First-principles data

Compound & Case & Functional & Remark & Adsorption energy (negative if bound) [eV] \\
\hline
CHF$_{3}$ adsorbed on silanol-terminated α-cristobalite SiO$_{2}$(101), 4.9 single (non-geminal) silanols per nm² & coverage 0.61 × 10¹⁴ cm⁻², molecular state & ωB97M-V//r2SCAN+rVV10 & the same calculation in r2SCAN+rVV10 missed its lab check & -0.31 \\